Calculated properties

Ag4Cu5O10 (P-1); SCAN; density 6.61 g/cm³; states at Fermi level 0.35 per eV per atom
cupric telluride (C2/m), no spin; r²SCAN+rVV10; density 6.93 g/cm³; cohesive energy 3.39 eV/atom; states at Fermi level 0.348 per eV per atom; vs measured: CuTe (Pmmn): cohesive energy = 578 kJ/mol (heats of formation); CuTe (orthorhombic, Pmmn): density = 7.09 g/cm³ (298 K)
ZnBa2As2 (Ibam); DFT-r2SCAN; density 5.29 g/cm³; energy above competing phases -64 meV/atom; cohesive energy 3.42 eV/atom
dilithium cuprate (Immm); r²SCAN+U; density 3.75 g/cm³; vs measured: density = 3.68 g/cm³ (single crystal, X-ray diffraction)
magnesium silicon diphosphide (P21/c); DFT-r2SCAN; density 2.43 g/cm³; cohesive energy 3.66 eV/atom; vs measured: MgSiP2 (chalcopyrite, I-42d): density = 2.29 g/cm³ (from lattice constants)
SnCoF4 (C2/c); r²SCAN+U+rVV10; density 5.36 g/cm³; energy above competing phases 19 meV/atom
V2Ti4Sr5KN12 (P4mm); DFT-r2SCAN; density 4.55 g/cm³; energy above competing phases 30 meV/atom; cohesive energy 5.41 eV/atom; states at Fermi level 0.08 per eV per atom
t-hafnium dioxide; DFT-r2SCAN; density 10.50 g/cm³; energy above competing phases 48 meV/atom; cohesive energy 7.77 eV/atom; vs measured: HfO2 (phase not stated): density = 10.108 g/cm³ (X-ray diffraction), cohesive energy = 7.98 eV per atom (atomization enthalpy at 298 K, from measured heats, thermochemical cycle)
LiNbRu2 (Fm-3m); DFT-r2SCAN; density 8.95 g/cm³; energy above competing phases 96 meV/atom; cohesive energy 5.27 eV/atom; states at Fermi level 0.83 per eV per atom
Al3C (P21/m); DFT-r2SCAN; density 2.79 g/cm³; energy above competing phases 64 meV/atom; cohesive energy 4.66 eV/atom; states at Fermi level 0.17 per eV per atom
Rh2Se3 (Pbcn); r²SCAN+rVV10; density 8.11 g/cm³; energy above competing phases -17 meV/atom; cohesive energy 4.47 eV/atom; states at Fermi level 0.06 per eV per atom
AlAgO3 (Pmma); DFT-r2SCAN; density 4.86 g/cm³; energy above competing phases 196 meV/atom; cohesive energy 4.54 eV/atom
ScMnMg3N4 (P2/c); DFT-r2SCAN; density 3.54 g/cm³; energy above competing phases 86 meV/atom; cohesive energy 4.57 eV/atom
Ru10Ti3B6 (P3m1), no spin; DFT-r2SCAN; density 9.30 g/cm³; cohesive energy 6.36 eV/atom; states at Fermi level 0.555 per eV per atom
Mn4KAs3 (P4/mmm); r²SCAN+rVV10; density 4.18 g/cm³; cohesive energy 3.29 eV/atom
ZrSc2MgO6 (Ibca); DFT-r2SCAN; density 4.23 g/cm³; energy above competing phases 11 meV/atom; cohesive energy 6.88 eV/atom
V3BrF7 (P42/mmc); r²SCAN+U; density 3.56 g/cm³; energy above competing phases 87 meV/atom
ScC3Bi4 (P3m1); r²SCAN+rVV10; density 8.14 g/cm³; energy above competing phases 104 meV/atom; states at Fermi level 0.31 per eV per atom
CuPtLi2 (Fm-3m); DFT-r2SCAN; density 9.28 g/cm³; energy above competing phases 120 meV/atom; cohesive energy 3.48 eV/atom; states at Fermi level 0.23 per eV per atom
Co4BaN2 (P-1); DFT-r2SCAN; density 6.63 g/cm³; energy above competing phases 96 meV/atom; cohesive energy 4.56 eV/atom; states at Fermi level 0.54 per eV per atom
ZnP4 (P21/c); DFT-r2SCAN; density 3.42 g/cm³; cohesive energy 3.16 eV/atom
zinc monoxide (P63/mmc); DFT-r2SCAN; density 6.86 g/cm³; energy above competing phases 194 meV/atom; cohesive energy 3.57 eV/atom; vs measured: ZnO (P63mc): cohesive energy = 3.78 eV per atom (heats of formation); ZnO (zincite, P63mc): density = 5.67 g/cm³
HgLiNaGe (P-1); r²SCAN+rVV10; density 5.18 g/cm³; energy above competing phases 97 meV/atom; cohesive energy 2.08 eV/atom; states at Fermi level 0.09 per eV per atom
SnBa2GeO6 (P-3m1); DFT-r2SCAN; density 6.04 g/cm³; energy above competing phases 165 meV/atom; cohesive energy 5.14 eV/atom
Ta5F (C2/m), no spin; DFT-r2SCAN; density 15.21 g/cm³; cohesive energy 7.42 eV/atom; states at Fermi level 0.889 per eV per atom
Cu5MnO4 (P-1); r²SCAN+U; density 5.94 g/cm³; energy above competing phases 56 meV/atom
AlCuN2 (I-42d); r²SCAN+rVV10; density 4.63 g/cm³; energy above competing phases 629 meV/atom; cohesive energy 4.59 eV/atom
AlO4N (P21/c); r²SCAN+rVV10; density 2.58 g/cm³; energy above competing phases -1 meV/atom; cohesive energy 4.85 eV/atom
RuAg4O5 (P4/mbm); DFT-r2SCAN; density 7.39 g/cm³; cohesive energy 3.68 eV/atom; states at Fermi level 0.219 per eV per atom
Sr2Mn2Co4Ni4Be3Si3As4 (I4/mmm); DFT-r2SCAN; density 6.25 g/cm³; energy above competing phases 30 meV/atom; cohesive energy 4.46 eV/atom; states at Fermi level 0.35 per eV per atom
Y2Mn2Ni (Cmce); DFT-r2SCAN; density 5.56 g/cm³; energy above competing phases 114 meV/atom; cohesive energy 3.96 eV/atom; states at Fermi level 0.83 per eV per atom
ZnAg2SiS4 (P1); DFT-r2SCAN; density 4.36 g/cm³; energy above competing phases -15 meV/atom; cohesive energy 3.56 eV/atom; vs measured: ZnAg2SiS4 (monoclinic, Pc): density = 4.366 g/cm³ (calculated from X-ray cell)